Relaxed structures from a DFT study of these cases:
- the reaction MoCl5 → MoCl4* + Cl* at a full inhibitor layer of (dimethylamino)trimethylsilane (bound by SiMe3(NMe2) → SiC3H9* + C2H6N*; 1.2 per nm²) on W(110), with half a layer of O in threefold hollows (2×1)
- MoCl5 adsorbed on a full inhibitor layer of (dimethylamino)trimethylsilane (bound by SiMe3(NMe2) → SiC3H9* + C2H6N*; 1.2 per nm²), less one molecule per cell, on W(110), with half a layer of O in threefold hollows (2×1)
- the reaction MoCl5 → MoCl4* + Cl* at a full inhibitor layer of (dimethylamino)trimethylsilane (bound by SiMe3(NMe2) → SiC3H9* + C2H6N*; 1.2 per nm²), less one molecule per cell, on W(110), with half a layer of O in threefold hollows (2×1)

They can include metastable forms and reference structures, such as a clean host or a free molecule. Learned potentials proposed many of the starting structures, and made any amorphous part.

A slab (C5Cl5H15MoNO12SiW96, net moment 2.5 μB), relaxed in r2SCAN+rVV10 with the first 48 atoms held:
136
Lattice="13.7798 0 0 -3.9889 12.308 0 0 0 25" pbc="T T F"
W 4.714 0.513 6
W 11.604 0.513 6
W 0.363 1.538 6
W 7.253 1.538 6
W 2.901 2.564 6
W 9.791 2.564 6
W 5.439 3.59 6
W 12.329 3.59 6
W 1.088 4.615 6
W 7.978 4.615 6
W 3.626 5.641 6
W 10.516 5.641 6
W -0.725 6.667 6
W 6.165 6.667 6
W 1.813 7.692 6
W 8.703 7.692 6
W -2.538 8.718 6
W 4.351 8.718 6
W 0 9.744 6
W 6.89 9.744 6
W 2.538 10.77 6
W 9.428 10.77 6
W -1.813 11.795 6
W 5.077 11.795 6
W 0 0 8.235
W 6.89 0 8.235
W 2.538 1.026 8.235
W 9.428 1.026 8.235
W 5.077 2.051 8.235
W 11.967 2.051 8.235
W 0.725 3.077 8.235
W 7.615 3.077 8.235
W 3.264 4.103 8.235
W 10.154 4.103 8.235
W -1.088 5.128 8.235
W 5.802 5.128 8.235
W 1.45 6.154 8.235
W 8.34 6.154 8.235
W 3.989 7.18 8.235
W 10.879 7.18 8.235
W -0.363 8.205 8.235
W 6.527 8.205 8.235
W 2.176 9.231 8.235
W 9.066 9.231 8.235
W -2.176 10.257 8.235
W 4.714 10.257 8.235
W 0.363 11.282 8.235
W 7.253 11.282 8.235
W 1.08 4.621 10.446
W -0.742 6.681 10.436
W 4.712 0.514 10.461
W 11.592 0.516 10.455
W 7.242 1.536 10.492
W 0.339 1.554 10.497
W 2.89 2.569 10.451
W 9.792 2.575 10.463
W 5.433 3.591 10.489
W 12.32 3.597 10.508
W 7.963 4.623 10.458
W 3.617 5.649 10.495
W 10.503 5.648 10.501
W 6.152 6.671 10.459
W 1.808 7.698 10.495
W 8.683 7.696 10.495
W -2.567 8.729 10.474
W 4.334 8.719 10.458
W 6.883 9.743 10.505
W -0.031 9.759 10.494
W 2.518 10.777 10.467
W 9.422 10.768 10.474
W -1.821 11.807 10.505
W 5.054 11.795 10.494
W 13.632 0.052 12.629
W 9.436 1.004 12.622
W 3.14 4.135 12.642
W 1.317 6.193 12.633
W -0.472 8.238 12.634
W 2.572 0.996 12.699
W 4.98 2.08 12.651
W 0.767 3.057 12.695
W 7.623 3.092 12.693
W 10.095 4.146 12.668
W -1.019 5.115 12.68
W 5.784 5.114 12.683
W 8.185 6.204 12.687
W 10.896 7.147 12.674
W 4.006 7.166 12.715
W 6.425 8.241 12.674
W 2.18 9.189 12.681
W 4.572 10.253 12.654
W 0.358 11.242 12.703
W 7.261 11.254 12.69
W 11.843 2.064 12.805
W 9.118 9.235 12.805
W -2.292 10.271 12.794
W 2.741 12.275 12.754
O 0.926 1.358 13.834
O 5.957 3.4 13.83
O 11.178 5.488 13.839
O 0.555 9.537 13.85
O 7.917 1.418 13.897
O -0.812 3.466 13.879
O 4.172 5.441 13.851
O 9.264 7.458 13.863
O 7.395 9.553 13.874
O -1.222 11.646 13.911
O 5.615 11.585 13.895
O 2.402 7.444 14.074
N 10.299 9.949 14.547
Cl 8.643 4.481 14.65
H 9.117 11.737 14.731
H -2.429 8.161 15.083
Cl 11.058 1.805 15.234
C 9.745 11.055 15.337
Cl 2.842 11.545 15.254
C -2.895 9.031 15.548
Mo 8.963 0.5 15.555
H 1.163 5.162 15.779
Si 2.438 7.293 15.814
H -3.239 11.647 15.797
H 2.902 4.847 15.933
H 4.91 7.209 15.945
H 4.333 8.885 16.029
H -2.125 9.563 16.116
H 9.059 10.679 16.103
C 2.095 5.516 16.23
H 0.104 8.018 16.159
H 10.107 8.678 16.23
C 4.123 7.857 16.337
H 1.196 9.4 16.317
C 1.083 8.337 16.525
Cl 5.995 11.314 17
Cl 8.096 1.983 17.088
H 1.973 5.438 17.315
H 4.189 7.834 17.429
H 1.093 8.196 17.61

A slab (C5Cl5H15MoNO12SiW96, net moment 0.6 μB), relaxed in r2SCAN+rVV10 with the first 48 atoms held:
136
Lattice="13.7798 0 0 -3.9889 12.308 0 0 0 25" pbc="T T F"
W 4.714 0.513 6
W 11.604 0.513 6
W 0.363 1.538 6
W 7.253 1.538 6
W 2.901 2.564 6
W 9.791 2.564 6
W 5.439 3.59 6
W 12.329 3.59 6
W 1.088 4.615 6
W 7.978 4.615 6
W 3.626 5.641 6
W 10.516 5.641 6
W -0.725 6.667 6
W 6.165 6.667 6
W 1.813 7.692 6
W 8.703 7.692 6
W -2.538 8.718 6
W 4.351 8.718 6
W 0 9.744 6
W 6.89 9.744 6
W 2.538 10.77 6
W 9.428 10.77 6
W -1.813 11.795 6
W 5.077 11.795 6
W 0 0 8.235
W 6.89 0 8.235
W 2.538 1.026 8.235
W 9.428 1.026 8.235
W 5.077 2.051 8.235
W 11.967 2.051 8.235
W 0.725 3.077 8.235
W 7.615 3.077 8.235
W 3.264 4.103 8.235
W 10.154 4.103 8.235
W -1.088 5.128 8.235
W 5.802 5.128 8.235
W 1.45 6.154 8.235
W 8.34 6.154 8.235
W 3.989 7.18 8.235
W 10.879 7.18 8.235
W -0.363 8.205 8.235
W 6.527 8.205 8.235
W 2.176 9.231 8.235
W 9.066 9.231 8.235
W -2.176 10.257 8.235
W 4.714 10.257 8.235
W 0.363 11.282 8.235
W 7.253 11.282 8.235
W 11.592 0.505 10.44
W -0.735 6.661 10.448
W 6.147 6.69 10.444
W 4.336 8.739 10.45
W 4.71 0.523 10.488
W 0.355 1.531 10.464
W 7.223 1.556 10.505
W 2.898 2.574 10.475
W 9.764 2.555 10.451
W 5.431 3.598 10.507
W 12.33 3.586 10.474
W 1.089 4.627 10.478
W 7.958 4.622 10.47
W 10.5 5.645 10.493
W 3.601 5.661 10.505
W 1.805 7.7 10.515
W 8.683 7.69 10.494
W -2.567 8.728 10.484
W -0.03 9.74 10.468
W 6.884 9.747 10.5
W 9.426 10.749 10.469
W 2.512 10.785 10.466
W -1.809 11.794 10.495
W 5.046 11.805 10.503
W 13.679 0.043 12.602
W 11.842 2.106 12.64
W 10.091 4.091 12.628
W 5.748 5.164 12.627
W -0.462 8.202 12.624
W 4.593 10.321 12.648
W 2.552 0.994 12.706
W 9.442 1.005 12.69
W 0.725 3.041 12.691
W 3.199 4.115 12.691
W -1.087 5.101 12.671
W 1.266 6.169 12.74
W 8.164 6.2 12.693
W 10.889 7.129 12.687
W 4.011 7.218 12.69
W 6.439 8.267 12.664
W 2.188 9.216 12.669
W 0.358 11.219 12.676
W 7.287 11.27 12.688
W 6.751 0.042 12.792
W 4.933 2.058 12.817
W 7.626 3.077 12.774
W 9.127 9.216 12.812
W -2.298 10.303 12.798
O 0.901 1.335 13.818
O -0.933 3.371 13.835
O 11.105 5.435 13.831
O 4.201 5.566 13.825
O 0.549 9.494 13.821
O 5.652 11.598 13.841
O 7.94 1.419 13.911
O 8.63 4.53 13.867
O 9.268 7.43 13.881
O 7.395 9.559 13.875
O -1.116 11.637 14.014
O 2.493 7.565 14.121
Cl 6.065 3.629 14.549
Cl 1.693 4.425 14.623
N 10.302 9.948 14.55
H 9.091 11.707 14.754
Mo 4.413 0.534 14.938
H -2.364 8.191 15.063
Cl 2.471 11.459 15.115
C 9.72 11.028 15.359
C -2.865 9.035 15.54
H 4.351 9.675 15.481
Si 2.739 7.733 15.845
H -3.278 11.627 15.834
H 5.158 8.161 15.905
C 4.268 8.772 16.083
H -2.117 9.584 16.121
H 9.044 10.614 16.115
Cl 2.586 1.279 16.194
H 10.148 8.641 16.212
H 0.939 9.434 16.248
H 3.855 5.52 16.268
H 0.324 7.778 16.263
C 1.165 8.415 16.553
Cl 5.631 1.557 16.659
C 3.11 6.151 16.751
H 2.233 5.55 16.983
H 4.296 9.086 17.132
H 1.241 8.38 17.644
H 3.533 6.482 17.708
